First-principles data

formula; symmetry; case; method; remark; result
amorphous phase of In-Ga-Zn-O with 1:1:4 cation stoichiometry; -; "O atom (neighbours Ga at 1.90 Å (which has 4 O), Zn at 1.94 Å (4 O), Zn at 1.98 Å (3 O), Zn at 2.05 Å (3 O); 3.17 Å from the defect) at an O vacancy (charge 0; the missing O was bonded to 4 Zn; nearest metals Zn at 1.5 Å, Zn at 1.8 Å, Zn at 1.9 Å, Zn at 3.2 Å and Zn at 3.3 Å)"; LAK ΔSCF on r2SCAN geometries; "not checked against measurements; a learned potential made the glass"; ΔBE(O 1s) relative to the O mean in the defect-free film 0.43 eV
amorphous oxide of In and Zn in the atomic ratio 1:5; -; O atom (neighbours Zn at 1.94 Å (which has 4 O), Zn at 1.96 Å (4 O), Zn at 2.00 Å (4 O), In at 2.20 Å (6 O)), quenched sample no. 1, free of defects; r2SCAN ΔSCF; "not checked against measurements; a learned potential made the glass"; ΔBE(O 1s) relative to the O mean in the defect-free film 0.18 eV
amorphous phase of In-Ga-Zn-O with 4:1:1 cation stoichiometry; -; "O atom (of a hydroxyl; neighbours In at 2.12 Å (which has 5 O), In at 2.21 Å (6 O), Zn at 2.36 Å (5 O); H at 0.984 Å; 0.98 Å from the defect) at interstitial H (charge +1; as a hydroxyl; nearest metals Ga at 2.5 Å, In at 2.5 Å, In at 2.5 Å, Zn at 2.7 Å and In at 3.3 Å)"; LAK ΔSCF on r2SCAN geometries; "a learned potential made the glass; without the cell's charged background, about 0.2 eV higher per unit of positive charge"; ΔBE(O 1s) relative to the O mean in the defect-free film 1.84 eV
amorphous InGaZnO4 of low density (4.75 g/cm³); -; O atom (neighbours Ga at 1.80 Å (which has 4 O), In at 2.17 Å (5 O), In at 2.29 Å (5 O)), defect-free, quenched sample 6; LAK ΔSCF on r2SCAN geometries; "not checked against measurements; a learned potential made the glass"; ΔBE(O 1s) relative to the O mean in the defect-free film -0.33 eV
beta-gallia; C2/m; complex formed by a Si-on-Ga substitution and a Ga-site vacancy, charge -2, on the Ga site with 4 O at 1.84 to 1.87 Å, atom: O with 3 Ga at 1.89 to 1.94 Å, 2.0 Å from the defect; PBEsol ΔSCF on r2SCAN geometries; such values missed their lab check; "O 1s XPS chemical shift vs. the equivalent site in the defect-free crystal -1.86 eV; O 1s core-level binding energy shift relative to the average over O sites in the perfect crystal -1.75 eV"
In₂O₃ in the amorphous state; -; "O atom (neighbours In at 2.07 Å (which has 5 O), In at 2.17 Å (6 O), In at 2.24 Å (6 O); 2.66 Å from the defect) at an O vacancy (charge +2; the missing O was bonded to 4 In; nearest metals In at 2.1 Å, In at 2.2 Å, In at 2.3 Å, In at 2.7 Å and In at 3.5 Å)"; HSE06 ΔSCF on r2SCAN geometries; "not checked against measurements; a learned potential made the glass; the structure isn't a minimum in HSE06; includes a lasting rearrangement of the glass; without the cell's charged background, about 0.2 eV higher per unit of positive charge"; ΔBE(O 1s) relative to the O mean in the defect-free film 0.13 eV
amorphous Al₂O₃ film on amorphous In₃GaZn₂O₈; -; "O atom (bonded to 1 H at 1.01 Å, 1 Zn at 2.05 Å and 2 In at 2.19 to 2.34 Å; bonded to the added H; 4.0 Å into the amorphous In3GaZn2O8 from the interface) at an O vacancy with added 2 H (charge +4; 5.7 Å into the amorphous In3GaZn2O8 from the interface) in a stack"; HSE06 ΔSCF; "atoms' shifts narrowly missed their lab check; one small model of the interface; includes a wider rearrangement of the stack; the passivant doesn't stay bonded at the defect; the defect has rebonded away from its first site"; O 1s binding energy shift with respect to the same atom without the defect 2.82 eV
hafnium zirconate (HfZrO₄); Pc; complex formed by a Si-on-Hf substitution and an O self-interstitial, polar orthorhombic phase, Hf and Zr in alternate (001) planes, charge -2, on the O site with 2 Hf at 2.04 to 2.13 Å and 1 Zr at 2.17 Å and the O site with 2 Zr at 2.03 to 2.16 Å and 1 Hf at 2.13 Å, atom: O with 1 Si at 1.66 Å, 1 Hf at 2.18 Å and 1 Zr at 2.24 Å, part of the defect; PBEsol ΔSCF on r2SCAN geometries; such values missed their lab check; O 1s core-level binding energy shift relative to the average over O sites in the perfect crystal -0.15 eV
amorphous phase of In-Ga-Zn-O with 5:1:3 cation stoichiometry; -; "O atom (of a hydroxyl; neighbours Ga at 1.96 Å (which has 4 O), In at 2.27 Å (6 O), In at 2.30 Å (6 O); H at 1.001 Å; 1.0 Å from the defect) at interstitial H (charge +1; as a hydroxyl; nearest metals Zn at 2.4 Å, In at 2.6 Å, Ga at 2.6 Å, In at 2.8 Å and In at 3.1 Å)"; r2SCAN ΔSCF; "a learned potential made the glass; without the cell's charged background, about 0.2 eV higher per unit of positive charge"; ΔBE(O 1s) relative to the O mean in the defect-free film 1.65 eV
bare m-HfO₂(-111) surface; -; "O atom (bonded to H and C, and to Hf of the surface; donating an H bond to O) of intact adsorbed acetylacetone (enol), adsorbate coverage of 0.76 per nm²"; PBEsol ΔSCF on r2SCAN+rVV10 geometries; "not checked against measurements; at best metastable, as a reacted form is lower"; core-level O 1s binding-energy shift (relative to O bonded to H and C in gaseous Hacac) -0.68 eV
film of HfO₂ on nitrided-SiO₂/Si(001); -; "O atom (bonded to 2 Si at 1.61 to 1.69 Å with an angle of 133°; 1.6 Å from the defect's centre; at the Si/SiO2 interface at the channel's upper face) at a Si dangling bond (backed by two Si and one O) (charge +1; 0.9 Å into the Si from the Si/SiO2 interface at the channel's upper face) in a stack"; HSE06 ΔSCF; "atoms' shifts narrowly missed their lab check; one small model of the interface"; O 1s core-level shift relative to the mean binding energy inside the defect-free amorphous SiO₂ on the channel's upper face -0.10 eV
Al₀.₂₅Ga₀.₇₅N(0001)–Al₂O₃ interface structure; -; "O atom (bonded to 3 Al at 1.70 to 2.01 Å; 2.6 Å from the defect's centre; 2.9 Å into the amorphous Al2O3 from the interface at the N face (000-1) of Al0.25Ga0.75N) at an O vacancy (charge 0; 1.1 Å into the amorphous Al2O3 from the interface at the N face (000-1) of Al0.25Ga0.75N) in a stack"; HSE06 ΔSCF; "atoms' shifts narrowly missed their lab check; one small model of the interface; the glass has partly ordered; atoms move off their sites"; O 1s binding energy shift with respect to the same atom without the defect -0.35 eV
interface model of orthorhombic Hf₀.₅Zr₀.₅O₂(100) on a-Al₂O₃; -; "O atom (bonded to 2 Hf at 2.03 to 2.17 Å and 1 Zr at 2.12 Å; 5.8 Å into the orthorhombic Hf0.5Zr0.5O2 from the interface) in a stack"; HSE06 ΔSCF; "atoms' shifts narrowly missed their lab check; one small model of the interface; the alloy is an ordered stand-in"; O 1s core-level shift relative to the mean binding energy inside orthorhombic Hf₀.₅Zr₀.₅O₂ -0.19 eV
nitrided Si(001)/SiO₂ stack; -; "added O atom (bonded to 2 Si at 1.63 Å with an angle of 135°; 1.9 Å into the amorphous SiO2 from the interface) at an N dangling bond (backed by two Si) with O in place of the N (charge 0; 1.9 Å into the amorphous SiO2 from the interface) in a stack"; HSE06 ΔSCF; "atoms' shifts narrowly missed their lab check; one small model of the interface"; O 1s core-level shift with respect to the mean binding energy in the interior of a-SiO₂ without the defect -0.28 eV
amorphous ZrO₂ film on amorphous Al₂O₃; -; "O atom (bonded to 3 Al at 1.77 to 1.85 Å; 2.4 Å from the defect's centre; 3.7 Å into the amorphous Al2O3 from the interface) at an O vacancy (charge 0; 3.1 Å into the amorphous Al2O3 from the interface) in a stack"; HSE06 ΔSCF; "atoms' shifts narrowly missed their lab check; one small model of the interface; includes a wider rearrangement of the stack; includes this model's interface dipole"; O 1s core-level shift with respect to the mean binding energy in the interior of a-ZrO₂ without the defect 1.03 eV
amorphous phase of In-Ga-Zn-O with 2:1:3 cation stoichiometry; -; "O atom (of a hydroxyl; neighbours In at 2.12 Å (which has 5 O), Zn at 2.24 Å (5 O), In at 2.28 Å (6 O); H at 1.009 Å; 1.01 Å from the defect) at interstitial H (charge +1; as a hydroxyl; nearest metals Zn at 2.5 Å, In at 2.7 Å, In at 2.7 Å, In at 2.7 Å and Zn at 2.9 Å)"; HSE06 ΔSCF on r2SCAN geometries; "a learned potential made the glass; includes a lasting rearrangement of the glass; without the cell's charged background, about 0.2 eV higher per unit of positive charge"; ΔBE(O 1s) relative to the O mean in the defect-free film 1.19 eV
SiO₂ on the polar planes of SiC (4H polytype, model 4); -; "O atom (bonded to 2 Si at 1.63 to 1.65 Å with an angle of 131°; 3.0 Å from the defect's centre; 0.9 Å into the amorphous SiO2 from the interface at the Si face (0001) of 4H-SiC) at a regular C-C bond with added H (charge -1; 0.5 Å into the 4H-SiC from the interface at the Si face (0001) of 4H-SiC) in a stack"; PBEsol ΔSCF on HSE06 geometries; "atoms' shifts narrowly missed their lab check; one small model of the interface; the named bond stays whole, and another breaks"; "O 1s core-level shift with respect to the mean binding energy in the interior of a-SiO₂ without the defect -1.27 eV; O 1s binding energy shift due to initial-state effects, relative to the line averaged over the interior of the amorphous SiO₂ before the defect is introduced -0.64 eV; screening contribution to the O 1s binding-energy shift with respect to the average inside the a-SiO₂ without the defect -0.63 eV"
monoclinic HfO2(001) on amorphous SiO2; -; "O atom (bonded to 2 Hf at 1.89 to 2.03 Å with an angle of 113°; 4.5 Å from the defect's centre; 0.3 Å into the monoclinic HfO2 from the interface) at an O vacancy with added 2 H (charge 0; 0.3 Å into the amorphous SiO2 from the interface) in a stack"; PBEsol ΔSCF on HSE06 geometries; "atoms' shifts narrowly missed their lab check; one small model of the interface; atoms move off their sites"; "O 1s binding energy shift with respect to the same atom without the defect 0.09 eV; initial-state O 1s binding energy shift relative to the same atom in the defect-free structure 0.11 eV; screening part of the defect-induced O 1s core-level shift (same atom, with vs. without the defect) -0.02 eV"
Hf0.5Zr0.5O2/SiO2 on Si(001); -; "O atom (bonded to 1 Zr at 2.01 Å and 2 Hf at 2.05 to 2.21 Å; 4.6 Å into the amorphous Hf0.5Zr0.5O2 from the SiO2/Hf0.5Zr0.5O2 interface nearest the channel's upper face) in a stack"; r2SCAN ΔSCF on HSE06 geometries; "atoms' shifts narrowly missed their lab check; one small model of the interface; a final state kept from drawing electrons into an empty level; includes this model's interface dipole"; O 1s core-level shift relative to the mean binding energy inside the amorphous SiO₂ on the channel's top face -1.18 eV
GaN(0001)–Al₂O₃ interface structure; -; "O atom (bonded to 4 Al at 1.79 to 2.09 Å; 4.9 Å into the amorphous Al2O3 from the interface at the Ga face (0001) of GaN) in a stack"; r2SCAN ΔSCF on HSE06 geometries; "atoms' shifts narrowly missed their lab check; one small model of the interface; the glass has partly ordered"; O 1s BE shift (reference: mean peak position inside the amorphous Al₂O₃ film) 0.24 eV
α-quartz SiO2; P3221; interstitial O, charge 0, atom: O with 1 O at 1.48 Å and 1 Si at 1.66 Å, part of the defect; HSE06 ΔSCF on r2SCAN geometries; such values missed their lab check; O 1s BE shift vs. pristine crystal 1.02 eV
amorphous Al2O3 on β-Ga2O3(-201); -; "O atom (bonded to 3 Al at 1.80 to 1.82 Å; 5.7 Å into the amorphous Al2O3 from the interface) in a stack"; r2SCAN ΔSCF on HSE06 geometries; "atoms' shifts narrowly missed their lab check; one small model of the interface; the glass has partly ordered; includes this model's interface dipole"; ΔE_B(O 1s) relative to the average inside β-Ga₂O₃ 0.68 eV
SiO₂/relaxed Si₀.₅Ge₀.₅(001); -; "O atom (bonded to 2 Si at 1.61 to 1.69 Å with an angle of 117°; 3.0 Å from the defect's centre; 0.4 Å into the amorphous SiO2 from the interface) at a Ge dangling bond (backed by two Si and one Ge) (charge -1; 1.0 Å into the Si0.5Ge0.5 from the interface) in a stack"; PBEsol ΔSCF on HSE06 geometries; "atoms' shifts narrowly missed their lab check; one small model of the interface; the alloy is an ordered stand-in"; "O 1s binding energy shift with respect to the same atom without the defect -0.48 eV; initial-state O 1s binding energy shift relative to the same atom in the defect-free structure -0.44 eV; screening part of the defect-induced O 1s core-level shift (same atom, with vs. without the defect) -0.04 eV"
amorphous In-Ga-Zn oxide (In:Ga:Zn = 1:3:6); -; "O atom (neighbours Ga at 1.93 Å (which has 4 O), Zn at 1.96 Å (3 O), Zn at 1.97 Å (4 O), In at 2.25 Å (6 O); 2.26 Å from the defect) at an O vacancy (charge 0; the missing O was bonded to 2 In, 1 Ga and 1 Zn; nearest metals Zn at 1.8 Å, In at 1.8 Å, Ga at 2.3 Å, In at 2.6 Å and Zn at 3.3 Å)"; r2SCAN ΔSCF; "not checked against measurements; a learned potential made the glass; it may ionize in a larger cell"; ΔBE(O 1s) relative to the O mean in the defect-free film -0.12 eV